DFT results

* Pb5Sn3SSe7 (space group Pm), Ga substituting for Sn (next to 2 S and 4 Se), 1 in 6: r²SCAN lattice constant a 7.470 Å, lattice constant b 4.298 Å, lattice constant c 14.29 Å, mean distance from the doped site to its 6 nearest neighbours 3.045 Å, change in volume per atom -1.403 %
* Mg4As2N (space group Fmmm): HSE calculated band gap 0.0 eV
* TiTe (010) (space group Pnma), slab thickness = 11.0 Å: r2SCAN+rVV10 density of states within about 0.2 eV of the Fermi level 0.630 states/eV per atom
* Li2CaAg2P2 (space group R-3m), (11-20) surface, 10.6 Å film: HSE electron affinity 3.8 eV
* InSb3STe5 (space group Cm), sheet, 1 layer: r2SCAN+D4 (remark: doubtful) ionization energy 5.2 eV
* Cu2HfS3 (100) (space group P21/m), slab thickness = 12.1 Å: rev-vdW-DF2 electron affinity 4.5 eV
* TiRePd5Cu (space group Immm): r²SCAN (remark: doubtful: it includes the strain energy of another functional's geometry) energy of mixing from Ti2Pd5Cu and Re2Pd5Cu in the I4/mmm structure 16.73 meV/atom
* Ti2CrAg (space group P4/mmm), Cr-site Fe, doped with 12.5% iron: LDA density of states within about 0.4 eV of the Fermi level 0.983 states/eV per atom
* V6GeSb (space group Pm-3), Ge-site Si, site fraction 1/4: HSEsol density of states within about 0.4 eV of the Fermi level 0.693 states/eV per atom
* RbPb2Br5 (space group Fmmm), Pb-site Ga, site fraction 1/8: LDA net spin moment of the cell 1 μB, largest spin moment on one atom 0.441 μB
* InVO4-V, vanadium-site Ni, site fraction 1/4: HSE calculated widest gap near the Fermi level 1.337 eV, calculated gap between filled and empty levels 0.510 eV, net spin moment of the cell 1 μB, largest spin moment on one atom 0.385 μB
* WMoSSe3 (space group Pmm2), S-site Cl, site fraction 1/8: rVV10 calculated widest gap near the Fermi level 0.530 eV, calculated gap between filled and empty levels 0.029 eV
* TaNiP (100) (space group Pnma), slab thickness = 9.1 Å: r2SCAN+rVV10 work function 5.1 eV
* Ca3Pt7Zn2 (space group C2/m), Zn-site Cd, site fraction 1/6: HSE (remark: doubtful: it includes the strain energy of another functional's geometry) substitution energy 0.8 eV
* paraguanajuatite (Bi2Se3), Bi-site vanadium, site fraction 1/14: r²SCAN (remark: doubtful: it includes the strain energy of another functional's geometry) substitution energy -0.7 eV
* Rb4AuBr3 (space group Cmmm), neutral missing Br atom (site 1 of 2), 32-atom supercell: HSE calculated widest gap near the Fermi level 2.772 eV, calculated gap between filled and empty levels 0.315 eV, net spin moment of the cell 1 μB, largest spin moment on one atom 0.023 μB
* CoMnO3 (space group R-3): GGA-PBEsol density of states within about 0.4 eV of the Fermi level 0.498 states/eV per atom, largest spin moment on one atom 2.346 μB
* CoPt, (001) thin film, with a thickness of about 7 Å: GGA-PBEsol density of states within about 0.2 eV of the Fermi level 1.187 states/eV per atom, spin polarisation near the Fermi level -52.62 %, largest spin moment on one atom 1.868 μB
* Cd2HgS3 (space group Cmc21), (100) surface, 6.2 Å film: Stillinger-Weber (force field) surface energy 0.9 J/m2
* PtPdNi2Si2 (space group P4mm), Ni-site Cu, site fraction 1/8: GGA-PBEsol density of states within about 0.4 eV of the Fermi level 0.274 states/eV per atom
* SrMgPd4Sn2 (11-20) (space group R-3m), slab thickness = 6.8 Å: GGA-PBEsol work function 4.0 eV
* Rb4BeP2 (11-20) (space group R-3m), slab thickness = 11.5 Å: GGA-PBEsol ionization energy 2.4 eV
* GeSi13 (space group R3m), neutral missing Si atom (site 2 of 13), 42-atom supercell: GGA-PBEsol calculated gap between filled and empty levels 0.000 eV
* Ge4STe3 (space group Cm): LAK calculated widest gap near the Fermi level 0.326 eV, calculated gap between filled and empty levels 0.326 eV